First-principles data

## N5Ta3 in Cmcm, orthorhombic, Pt interstitial
r²SCAN results
shortest Pt–N bond length, q = +4: 2.10 angstrom
shortest Pt–N bond length, q = +2: 2.12 angstrom
shortest Pt–N bond length, q = 0: 2.10 angstrom